Computed values

According to hybrid DFT (HSE06), antifluorite Li2Te (Fm-3m, #225) has a calculated energy gap of 3.20 eV.